| crystal | symmetry | theory | result |
|---|---|---|---|
| cubic Cs4KMn3Br12 | Im-3m, No. 229 | r2SCAN+U+rVV10 | average partial charge on cesium by Bader partitioning 0.86 e; average partial charge on potassium by Bader partitioning 0.81 e; average partial charge on manganese by Bader partitioning 1.39 e; average partial charge on bromine by Bader partitioning -0.70 e |
| orthorhombic SrScSi4 | Pbam, No. 55 | DFT-r2SCAN | average partial charge on strontium by Bader partitioning 1.37 e; average partial charge on scandium by Bader partitioning 1.46 e; average partial charge on silicon by Bader partitioning -0.71 e |
| CeRhTe | F-43m | DFT-r2SCAN | average partial charge on cerium by Bader partitioning 1.45 e; average partial charge on rhodium by Bader partitioning -0.77 e; average partial charge on tellurium by Bader partitioning -0.68 e |
| orthorhombic Y7Rh2Te2 | Imm2, No. 44 | DFT-r2SCAN | average partial charge on yttrium by Bader partitioning 1.32 e; average partial charge on rhodium by Bader partitioning -2.95 e; average partial charge on tellurium by Bader partitioning -1.66 e |
| tetragonal Ba2Y2O5 | P4/mmm, No. 123 | DFT-r2SCAN | average partial charge on barium by Bader partitioning 1.54 e; average partial charge on yttrium by Bader partitioning 2.13 e; average partial charge on oxygen by Bader partitioning -1.47 e |
| tetragonal Ba2PoF2 | I4/mmm, No. 139 | r2SCAN+rVV10 | average partial charge on barium by Bader partitioning 1.55 e; average partial charge on polonium by Bader partitioning -1.37 e; average partial charge on fluorine by Bader partitioning -0.86 e |
| triclinic V4Si4O13 | P-1, No. 2 | r2SCAN+U | average partial charge on vanadium by Bader partitioning 1.78 e; average partial charge on silicon by Bader partitioning 3.32 e; average partial charge on oxygen by Bader partitioning -1.57 e |
| hexagonal LuMn6Sn6 | P6/mmm, No. 191 | DFT-r2SCAN | average partial charge on lutetium by Bader partitioning 1.55 e; average partial charge on manganese by Bader partitioning 0.26 e; average partial charge on tin by Bader partitioning -0.51 e |
| cubic Hf6AuSn | Pm-3, No. 200 | DFT-r2SCAN | average partial charge on hafnium by Bader partitioning 0.66 e; average partial charge on gold by Bader partitioning -2.32 e; average partial charge on tin by Bader partitioning -1.62 e |
| tetragonal TaW2Mo3 | P4/mmm, No. 123 | DFT-r2SCAN | average partial charge on tantalum by Bader partitioning 0.63 e; average partial charge on tungsten by Bader partitioning -0.09 e; average partial charge on molybdenum by Bader partitioning -0.15 e |
| rhombohedral Sc2Cu3Ga | R-3m, No. 166 | DFT-r2SCAN | average partial charge on scandium by Bader partitioning 1.49 e; average partial charge on copper by Bader partitioning -0.79 e; average partial charge on gallium by Bader partitioning -0.61 e |
| monoclinic Y4AuTeSe2 | P2/m, No. 10 | r2SCAN+rVV10 | average partial charge on yttrium by Bader partitioning 1.73 e; average partial charge on gold by Bader partitioning -2.21 e; average partial charge on tellurium by Bader partitioning -1.53 e; average partial charge on selenium by Bader partitioning -1.58 e |
| tetragonal Mg2VO4 | I41/amd, No. 141 | r2SCAN+U | average partial charge on magnesium by Bader partitioning 1.75 e; average partial charge on vanadium by Bader partitioning 2.15 e; average partial charge on oxygen by Bader partitioning -1.41 e |
| orthorhombic Y3Os | Pnma, No. 62 | DFT-r2SCAN | average partial charge on yttrium by Bader partitioning 1.09 e; average partial charge on osmium by Bader partitioning -3.28 e |
| monoclinic AuBr3 | P21/c, No. 14 | r2SCAN+rVV10 | average partial charge on gold by Bader partitioning 0.53 e; average partial charge on bromine by Bader partitioning -0.18 e |
| CaYRu2In4 | Amm2 | DFT-r2SCAN | average partial charge on calcium by Bader partitioning 1.34 e; average partial charge on yttrium by Bader partitioning 1.63 e; average partial charge on ruthenium by Bader partitioning -1.22 e; average partial charge on indium by Bader partitioning -0.13 e |
| orthorhombic Sr2Pd5Zn4 | Fmmm, No. 69 | DFT-r2SCAN | average partial charge on strontium by Bader partitioning 1.42 e; average partial charge on palladium by Bader partitioning -0.70 e; average partial charge on zinc by Bader partitioning 0.17 e |
| cubic Rb2LiCuCl6 | Fm-3m, No. 225 | DFT-r2SCAN | average partial charge on rubidium by Bader partitioning 0.88 e; average partial charge on lithium by Bader partitioning 0.92 e; average partial charge on copper by Bader partitioning 1.17 e; average partial charge on chlorine by Bader partitioning -0.64 e |
| Na2CeS3 | C2/m | DFT-r2SCAN | average partial charge on sodium by Bader partitioning 0.87 e; average partial charge on cerium by Bader partitioning 1.97 e; average partial charge on sulfur by Bader partitioning -1.23 e |
| monoclinic Fr2ZnBr4 | P21/m, No. 11 | r2SCAN+rVV10 | average partial charge on francium by Bader partitioning 0.86 e; average partial charge on zinc by Bader partitioning 1.00 e; average partial charge on bromine by Bader partitioning -0.68 e |
| tetragonal LaCo4Ga8 | I4/mmm, No. 139 | DFT-r2SCAN | average partial charge on lanthanum by Bader partitioning 1.37 e; average partial charge on cobalt by Bader partitioning -0.23 e; average partial charge on gallium by Bader partitioning -0.05 e |
| orthorhombic Y2ZrIr2In3 | Amm2, No. 38 | DFT-r2SCAN | average partial charge on yttrium by Bader partitioning 1.65 e; average partial charge on zirconium by Bader partitioning 1.63 e; average partial charge on iridium by Bader partitioning -1.88 e; average partial charge on indium by Bader partitioning -0.38 e |
| tetragonal MgHf3 | I4/mmm, No. 139 | DFT-r2SCAN | average partial charge on magnesium by Bader partitioning 1.48 e; average partial charge on hafnium by Bader partitioning -0.49 e |
| Ra3CdSi2O8 | P-3m1 | DFT-r2SCAN | average partial charge on radium by Bader partitioning 1.65 e; average partial charge on cadmium by Bader partitioning 1.38 e; average partial charge on silicon by Bader partitioning 3.28 e; average partial charge on oxygen by Bader partitioning -1.61 e |
| tetragonal La2Ir3CuSn4 | P-4m2, No. 115 | DFT-r2SCAN | average partial charge on lanthanum by Bader partitioning 1.63 e; average partial charge on iridium by Bader partitioning -1.48 e; average partial charge on copper by Bader partitioning -0.20 e; average partial charge on tin by Bader partitioning 0.34 e |
| TiMnC | P-62m | DFT-r2SCAN | average partial charge on titanium by Bader partitioning 1.50 e; average partial charge on manganese by Bader partitioning 0.14 e; average partial charge on carbon by Bader partitioning -1.64 e |
| triclinic TlPbCuAs2S5 | P-1, No. 2 | DFT-r2SCAN | average partial charge on thallium by Bader partitioning 0.66 e; average partial charge on lead by Bader partitioning 1.11 e; average partial charge on copper by Bader partitioning 0.51 e; average partial charge on arsenic by Bader partitioning 0.80 e; average partial charge on sulfur by Bader partitioning -0.78 e |
| tetragonal RuRh3Zn2 | P4/mmm, No. 123 | DFT-r2SCAN | average partial charge on ruthenium by Bader partitioning 0.21 e; average partial charge on rhodium by Bader partitioning -0.35 e; average partial charge on zinc by Bader partitioning 0.41 e |
| orthorhombic Ba3Pd2Ga9 | Immm, No. 71 | DFT-r2SCAN | average partial charge on barium by Bader partitioning 1.19 e; average partial charge on palladium by Bader partitioning -0.79 e; average partial charge on gallium by Bader partitioning -0.22 e |
| cubic ScCrZn4 | F-43m, No. 216 | DFT-r2SCAN | average partial charge on scandium by Bader partitioning 1.50 e; average partial charge on chromium by Bader partitioning 0.40 e; average partial charge on zinc by Bader partitioning -0.47 e |
| Ta4CoP | I422 | DFT-r2SCAN | average partial charge on tantalum by Bader partitioning 0.72 e; average partial charge on cobalt by Bader partitioning -1.19 e; average partial charge on phosphorus by Bader partitioning -1.70 e |
| orthorhombic UVSe3 | Pnma, No. 62 | DFT-r2SCAN | average partial charge on uranium by Bader partitioning 1.96 e; average partial charge on vanadium by Bader partitioning 1.27 e; average partial charge on selenium by Bader partitioning -1.08 e |